First-principles data

DFT-PBEsol run on Na5LiCl3Br3 in P1 finished: bulk modulus = 17 GPa
PET-OMAD-S (machine-learned potential) run on Ir3PtAl4 in P4/mmm finished: bulk modulus = 211 GPa
MACE-MPA-0 (machine-learned potential) run on HfTiInN in P-3m1 finished: bulk modulus = 148 GPa
DFT-PBEsol run on Ra2LaBiO6 in C2/m finished: bulk modulus = 114 GPa
hybrid DFT (HSE06) run on Pt6MgAl in Fm-3m finished: bulk modulus = 229 GPa
DFT-PBEsol run on K2AgAuTe2 in P-6m2 finished: bulk modulus = 30 GPa
hybrid DFT (HSE06) run on AuSbO2 in P21/m (remark: doubtful: it relaxed to a cell whose proportions differ from the given one's by over 8%) finished: bulk modulus = 25 GPa
PET-OMAD-S (machine-learned potential) run on Ta2Nb4C3 in P-3m1 finished: bulk modulus = 202 GPa